c-indium sesquioxide, Si at the In position paired with Zn at the In position, charge +1, spin 1/2, on the In site with 6 O at a mean 2.19 Å and the In site with 6 O at a mean 2.19 Å, about C1 symmetry, nucleus: In with 5 O at 2.09 to 2.19 Å, 4.31 Å from the atom with the most spin by DD-PBE0 on HSE06 geometries (remark: a lower, rearranged state exists; the isotropic part lacks core polarization) -> Fermi contact hyperfine parameter a of ¹¹⁵In -17.3 MHz, anisotropic ¹¹⁵In hyperfine interaction constant b (A∥ = a + 2b) 0.32 MHz